Simulation summary

## orthorhombic Fe3MoLi4P4 [Amm2, #38]
DFT-PBEsol results
remark: doubtful: it includes the strain energy of another functional's geometry
energy of formation: -0.61 eV per atom

## orthorhombic BaO2 [Pnma, #62]
SevenNet-0+D3(BJ) (machine-learned potential) results
energy of formation: -1.97 eV per atom
experiment: BaO2 (I4/mmm): formation enthalpy = -629.7 kJ/mol (298 K)

## trigonal Zn4MnS5 [P3m1, #156]
DFT-PBE results
energy of formation: -0.76 eV per atom

## Sn3Ge3Si2 [P3m1]
DFT (LDA) results
energy of formation: 0.14 eV per atom

## trigonal SnTaSe4 [P-3m1, #164]
vdW-DF results
remark: doubtful: it includes the strain energy of another functional's geometry
energy of formation: -0.28 eV per atom

## trigonal ordered CuIn0.5Al0.5O2 [P-31m, #162]
PBE+D3 results
remark: doubtful: it includes the strain energy of another functional's geometry
energy of formation: -1.57 eV per atom

## ZrPd4AuZn2 [R-3m]
DFT-r2SCAN results
remark: doubtful: it includes the strain energy of another functional's geometry
energy of formation: -0.52 eV per atom

## monoclinic ZrGe2SiO8 [C2/m, #12]
DFT (LDA) results
energy of formation: -2.64 eV per atom

## tetragonal BiLiSe2 [P4mm, #99]
PET-MAD-S 1.6 (machine-learned potential) results
energy of formation: -0.76 eV per atom

## trigonal HgCdBeSe3 [P3m1, #156]
PET-OMat-S (machine-learned potential) results
energy of formation: -0.42 eV per atom

## rhombohedral Zn4CuO5 [R3m, #160]
BLYP results
remark: doubtful: it includes the strain energy of another functional's geometry
energy of formation: -1.41 eV per atom

## rhombohedral ZrSi3C4 [R3m, #160]
r2SCAN+rVV10 results
remark: doubtful: it includes the strain energy of another functional's geometry
energy of formation: -0.18 eV per atom